First-principles data

compound	symmetry	system	method	remark	effective mass of electrons [m₀]	measured
Ni2GeO4	No. 227	-	mBJ	-	0.42	-
ordered GeS0.5Te0.5	No. 8	+2% isotropic strain within the (001) plane	GGA-PBEsol	doubtful: the gap is so narrow that the bands may be inverted	0.14	-
ordered Zn0.5Cd0.5Te	No. 156	-2.25% [11-20] uniaxial strain, lateral dimensions fixed	optB88-vdW	-	0.06	-
ordered Ga0.5Al0.5P	No. 156	-	GGA-PBEsol	-	0.28	-
ScLuAl2O6	No. 121	-	GGA-PBEsol	-	1.17	-
ordered CaCl1.5Br0.5	No. 156	-	PBE+D3(BJ)	-	1.01	-
LuNbO4	No. 4	-	GGA-PBE	-	1.78	-
ordered W0.25Mo0.75Se2	No. 187	-	r2SCAN+rVV10	-	0.59	-
BeZnS2	R3m	+3% biaxial strain in the (0001) plane	GGA-PBEsol	-	0.42	-
alpha-AlH3	-	-1.6% isotropic strain within the (0001) plane	GGA-PBEsol	-	0.32	-
zinc-blende CdS	F-43m	-	r²SCAN	doubtful	0.15	CdS (phase not stated): electron mass 0.21 m_e (averaged effective mass)
PbSnF2Cl2	P4mm	-	r²SCAN	-	0.45	-
PbGeSSe	No. 26	-1% isotropic strain within the (010) plane	LDA	doubtful	0.21	-
Hf3SnO8	No. 215	under 2.5 GPa	LDA	-	0.87	-
Li2ZnSnSe4	No. 82	-1% isotropic strain within the (001) plane	optB88-vdW	-	0.25	-
ordered Sn0.25Si0.75C	No. 215	-	PBEsol+SOC	-	0.60	-